## α-Al2O3 (R-3c), interstitial Au, charge 0, spin 1/2, about C1 symmetry, nucleus: Al with 5 O at 1.79 to 1.95 Å, 2.28 Å from the atom with the most spin
HSE06 results
remark: this charge is never the stable one; the isotropic part lacks core polarization
isotropic ²⁷Al hyperfine coupling a: 137 MHz
axial ²⁷Al hyperfine coupling b (A∥ = a + 2b): 8.37 MHz